crystal & system & theory & remark & result \\
\hline
In-Ga-Zn oxide (amorphous, 1:3:2 metal atomic ratio) & metal with the most spin at an O vacancy (charge +1) & LAK on r2SCAN geometries & not checked against measurements; a learned potential made the glass; the isotropic part lacks core polarization; such forms are almost never the stable ones; some sites may ionize in a larger cell & site-averaged isotropic hyperfine coupling constant of ⁶⁹Ga over 26 sites where that is Ga 1693 MHz; lowest isotropic ⁶⁹Ga hyperfine coupling constant among 26 sites where that is Ga 656 MHz; isotropic ⁶⁹Ga hyperfine coupling, highest of 26 sites where that is Ga 3053 MHz; 1σ dispersion of A$_{iso}$(⁶⁹Ga) among 26 sites where that is Ga 746 MHz \\
amorphous In-Ga-Zn oxide (In:Ga:Zn = 1:1:2) & Ga atom (neighbours O at 1.77, 1.82 and 1.92 Å; nearest metal In at 2.65 Å; 3.15 Å from the defect) with the most spin in its sphere at an O vacancy holding one H (charge 0; as H on metal; the missing O was bonded to 1 In and 2 Zn; nearest metals Zn at 1.7 Å, Zn at 2.0 Å, In at 2.3 Å, Zn at 3.0 Å and Zn at 3.1 Å) & LAK on r2SCAN geometries & not checked against measurements; a learned potential made the glass; the isotropic part lacks core polarization; this form is never the stable one in HSE06 & A$_{iso}$(⁶⁹Ga) 1291 MHz; smallest-magnitude ⁶⁹Ga A-tensor principal value 1213 MHz; ⁶⁹Ga HFC tensor principal value of intermediate magnitude 1218 MHz; principal value of A(⁶⁹Ga) with the largest magnitude 1441 MHz \\
amorphous Ga-Zn-O with Ga:Zn = 5:1 & Ga atom (neighbours O at 1.84, 1.84 and 1.86 Å; nearest metal Ga at 2.70 Å; 1.93 Å from the defect) with the most spin in its sphere at an O vacancy holding one H (charge 0; as H on metal; the missing O was bonded to 3 Ga and 1 Zn; nearest metals Ga at 1.6 Å, Ga at 1.9 Å, Ga at 2.0 Å, Zn at 2.6 Å and Ga at 3.5 Å) & HSE06 on r2SCAN geometries & not checked against measurements; a learned potential made the glass; this method's Ga and In couplings were 30 to 70% too small in two measured radicals; the isotropic part lacks core polarization; this form is never the stable one in HSE06 & A$_{iso}$(⁶⁹Ga) 2054 MHz; smallest-magnitude ⁶⁹Ga A-tensor principal value 1974 MHz; ⁶⁹Ga HFC tensor principal value of intermediate magnitude 1978 MHz; principal value of A(⁶⁹Ga) with the largest magnitude 2208 MHz \\
amorphous Ga-Zn-O with Ga:Zn = 2:1 & Ga atom (neighbours O at 1.83, 1.90, 1.93 and 2.01 Å; nearest metal Ga at 2.88 Å; 1.76 Å from the defect) at an O vacancy (charge +1; the missing O was bonded to 2 Ga and 1 Zn; nearest metals Ga at 1.7 Å, Ga at 1.8 Å, Zn at 2.1 Å, Zn at 3.1 Å and Ga at 3.3 Å) & r²SCAN & not checked against measurements; a learned potential made the glass; this method's Ga and In couplings were 30 to 70% too small in two measured radicals; the isotropic part lacks core polarization; this form is never the stable one in HSE06 & A$_{iso}$(⁶⁹Ga) 486 MHz; smallest-magnitude ⁶⁹Ga A-tensor principal value 458 MHz; ⁶⁹Ga HFC tensor principal value of intermediate magnitude 461 MHz; principal value of A(⁶⁹Ga) with the largest magnitude 538 MHz \\
amorphous In-Ga-Zn oxide (In:Ga:Zn = 2:3:1) & Ga atom (neighbours O at 1.84, 1.87, 1.88 and 1.88 Å; nearest metal Ga at 3.23 Å; 4.31 Å from the defect) at an O vacancy with one H 4.0 Å away (charge 0; as H on metal; the missing O was bonded to 2 In and 2 Ga; the metals nearest to the vacant site are In at 1.7 Å, Zn at 1.8 Å, Ga at 2.2 Å, Ga at 3.2 Å and Ga at 3.6 Å) & r²SCAN & not checked against measurements; a learned potential made the glass; it may ionize in a larger cell; this method's Ga and In couplings were 30 to 70% too small in two measured radicals; the isotropic part lacks core polarization; this form is never the stable one in HSE06 & A$_{iso}$(⁶⁹Ga) 115 MHz; smallest-magnitude ⁶⁹Ga A-tensor principal value 112 MHz; ⁶⁹Ga HFC tensor principal value of intermediate magnitude 112 MHz; principal value of A(⁶⁹Ga) with the largest magnitude 121 MHz \\
amorphous InGaZnO$_{4}$ with a low mass density of 5.53 g cm⁻³ & Ga atom (neighbours O at 1.81, 1.84, 1.87 and 1.90 Å; nearest metal Zn at 3.18 Å; 4.14 Å from the defect) at an O vacancy holding one H (charge 0; as H on metal; the missing O was bonded to 4 In; nearest metals In at 2.2 Å, In at 2.3 Å, In at 2.6 Å, In at 2.7 Å and Ga at 3.6 Å) & LAK on r2SCAN geometries & not checked against measurements; a learned potential made the glass; the isotropic part lacks core polarization; this form is never the stable one in HSE06 & A$_{iso}$(⁶⁹Ga) 78.4 MHz; smallest-magnitude ⁶⁹Ga A-tensor principal value 74.5 MHz; ⁶⁹Ga HFC tensor principal value of intermediate magnitude 74.6 MHz; principal value of A(⁶⁹Ga) with the largest magnitude 86.1 MHz \\
amorphous Ga$_{2}$O$_{3}$ & Ga atom (neighbours O at 1.83, 1.87, 1.87 and 1.88 Å; nearest metal Ga at 2.97 Å; 4.08 Å from the defect) at an O vacancy with one H 3.4 Å away (charge 0; as H on metal; the missing O was bonded to 3 Ga; the metals nearest to the vacant site are Ga at 2.2 Å, Ga at 2.4 Å, Ga at 2.6 Å, Ga at 3.1 Å and Ga at 3.3 Å) & r²SCAN & not checked against measurements; a learned potential made the glass; this method's Ga and In couplings were 30 to 70% too small in two measured radicals; the isotropic part lacks core polarization; this form is never the stable one in HSE06 & A$_{iso}$(⁶⁹Ga) 41.4 MHz; smallest-magnitude ⁶⁹Ga A-tensor principal value 38.8 MHz; ⁶⁹Ga HFC tensor principal value of intermediate magnitude 39.1 MHz; principal value of A(⁶⁹Ga) with the largest magnitude 46.2 MHz \\
amorphous In-Ga-O with In:Ga = 1:5 & Ga atom (neighbours O at 1.85, 1.85, 1.87, 2.02 and 2.35 Å; nearest metal Ga at 2.76 Å; 4.1 Å from the defect) at an O vacancy with one H 2.1 Å away (charge 0; as H on metal; the missing O was bonded to 3 Ga; the metals nearest to the vacant site are Ga at 1.7 Å, Ga at 2.2 Å, Ga at 2.4 Å, Ga at 3.2 Å and Ga at 3.4 Å) & r²SCAN & not checked against measurements; a learned potential made the glass; this method's Ga and In couplings were 30 to 70% too small in two measured radicals; the isotropic part lacks core polarization; this form is never the stable one in HSE06 & A$_{iso}$(⁶⁹Ga) 55.0 MHz; smallest-magnitude ⁶⁹Ga A-tensor principal value 53.2 MHz; ⁶⁹Ga HFC tensor principal value of intermediate magnitude 53.6 MHz; principal value of A(⁶⁹Ga) with the largest magnitude 58.2 MHz \\
amorphous In-Ga-Zn oxide (In:Ga:Zn = 1:2:1) & Ga atom (neighbours O at 1.97, 1.97, 2.00 and 2.16 Å; nearest metal Zn at 2.93 Å; 1.99 Å from the defect) with the most spin in its sphere at an O vacancy holding one H (charge 0; as H on metal; the missing O was bonded to 1 In, 1 Ga and 1 Zn; nearest metals Zn at 1.7 Å, Ga at 2.0 Å, In at 2.6 Å, Ga at 3.1 Å and Ga at 3.3 Å) & LAK on r2SCAN geometries & not checked against measurements; a learned potential made the glass; it may ionize in a larger cell; the isotropic part lacks core polarization; this form is never the stable one in HSE06 & A$_{iso}$(⁶⁹Ga) 3364 MHz; smallest-magnitude ⁶⁹Ga A-tensor principal value 3296 MHz; ⁶⁹Ga HFC tensor principal value of intermediate magnitude 3297 MHz; principal value of A(⁶⁹Ga) with the largest magnitude 3498 MHz \\
In-Ga-Zn oxide (amorphous, 1:4:1 metal atomic ratio) & Ga atom (neighbours O at 1.91, 1.96 and 1.96 Å; H at 1.67 Å; nearest metal Ga at 2.64 Å; 1.67 Å from the defect) at an O vacancy with one H 2.2 Å away (charge 0; as H on metal; the missing O was bonded to 3 Ga; the metals nearest to the vacant site are Ga at 1.6 Å, Ga at 1.7 Å, Ga at 2.4 Å, Ga at 3.7 Å and Ga at 3.7 Å) & LAK on r2SCAN geometries & not checked against measurements; a learned potential made the glass; the isotropic part lacks core polarization; this form is never the stable one in HSE06 & A$_{iso}$(⁶⁹Ga) -185 MHz; smallest-magnitude ⁶⁹Ga A-tensor principal value -67.0 MHz; ⁶⁹Ga HFC tensor principal value of intermediate magnitude -243 MHz; principal value of A(⁶⁹Ga) with the largest magnitude -244 MHz \\
amorphous Ga-Zn-O with Ga:Zn = 1:1 & Ga atom (neighbours O at 1.82, 1.83, 1.83 and 1.86 Å; nearest metal Ga at 3.00 Å; 4.67 Å from the defect) at an O vacancy holding one H (charge 0; as H on metal; the missing O was bonded to 3 Ga; nearest metals Ga at 1.9 Å, Ga at 2.0 Å, Ga at 2.4 Å, Zn at 2.9 Å and Zn at 3.4 Å) & LAK on r2SCAN geometries & not checked against measurements; a learned potential made the glass; it may ionize in a larger cell; the isotropic part lacks core polarization; this form is never the stable one in HSE06 & A$_{iso}$(⁶⁹Ga) 101 MHz; smallest-magnitude ⁶⁹Ga A-tensor principal value 98.0 MHz; ⁶⁹Ga HFC tensor principal value of intermediate magnitude 99.0 MHz; principal value of A(⁶⁹Ga) with the largest magnitude 106 MHz \\
amorphous In-Ga oxide (In:Ga = 1:2) & Ga atom (neighbours O at 1.81, 1.85, 1.98 and 1.98 Å; nearest metal In at 2.90 Å; 4.48 Å from the defect) at an O vacancy holding one H (charge 0; as H on metal; the missing O was bonded to 1 In and 2 Ga; nearest metals Ga at 1.7 Å, Ga at 1.9 Å, Ga at 3.0 Å, Ga at 3.2 Å and In at 3.3 Å) & LAK on r2SCAN geometries & not checked against measurements; a learned potential made the glass; it may ionize in a larger cell; the isotropic part lacks core polarization; this form is never the stable one in HSE06 & A$_{iso}$(⁶⁹Ga) 1107 MHz; smallest-magnitude ⁶⁹Ga A-tensor principal value 1058 MHz; ⁶⁹Ga HFC tensor principal value of intermediate magnitude 1060 MHz; principal value of A(⁶⁹Ga) with the largest magnitude 1204 MHz \\